| formula | symmetry | case | functional | remark | calculated band gap [eV] | measured |
|---|---|---|---|---|---|---|
| CaF$_6$NaRb$_2$ | No. 225 | under an applied pressure of 9 GPa | HISS | doubtful: a missing or small moment may come from starting with too little spin, or none | 0.00 | - |
| Al$_2$PdPt$_3$Zr$_2$ | No. 156 | in the Zr$_2$PdNi$_3$Al$_2$ lattice | HSE | - | 0.00 | - |
| Mg$_5$S$_2$Te$_3$ | No. 119 | - | r²SCAN+D3(BJ) | - | 3.00 | - |
| Mg$_2$O$_5$Zn$_3$ | No. 119 | under an applied pressure of 6 GPa | mBJ | - | 3.23 | Zn0.6Mg0.4O (alloy, wurtzite, P63mc): optical gap 4.35 eV (film, 298 K, approximate, excitonic absorption edge, barrier layers, optical transmittance) |